aqueous equilibrium [In(H2O)6]³⁺ + C2H4O7P2⁴⁻ ⇌ [In(C2H5O7P2)(OH)(H2O)3]⁻ + 2 H2O, ligand, in any protonation state: 1-hydroxyethane-1,1-diphosphonate
functional: r2SCAN-D4/SMD//B3LYP-D4 with 12 explicit outer waters
remark: the same calculation in ωB97M-V/SMD missed its lab check; the method's mean absolute error on like measurements is 1.9 log units
log K for binding at 25 °C: 20.1